compound, symmetry, case, method, remark, heat of formation [eV/atom]
Cr₂Ti₃, "I4/mmm, #139", -, RPA@r²SCAN, -, 0.11
BiAlCl6, R-3, -, hybrid DFT (HSE06), -, -1.23
CrHf₆OsRu₄, "Immm, #71", -, DFT (r2SCAN), doubtful, -0.67
Hg₂PbSe₄Zn, "Pm, #6", -, optB88-vdW, -, -0.38
Rh4BiP3S4, P1, P1 order with 42% unlike pairs, hybrid DFT (HSE06), -, -0.78
FeMn₃Ti₄, "I4/mmm, #139", ordered I4/mmm structure with 50% unlike-atom pairs, DFT-PBEsol, -, -0.34
AgBaSb, "P6̄m2, #187", -, vdW-DF3-opt2, -, -0.80
KBiCl6, R-3m, -, PET-OMat-S (machine-learned potential), -, -1.07
Ca3V2O7, I4/mmm, -, DFT (r2SCAN), -, -3.03
ordered AlTe₀.₅Se₀.₅, "P3m1, #156", -, PBEsol+D3, -, -0.44
CoNbRuTi, "F4̄3m, #216", -, DFT (LDA), not the ground state; doubtful: it includes the strain energy of another functional's geometry, -0.30
ordered Ba₀.₅Sr₀.₅SnCl₆, "R3̄m, #166", -, DFT-PBEsol, -, -1.56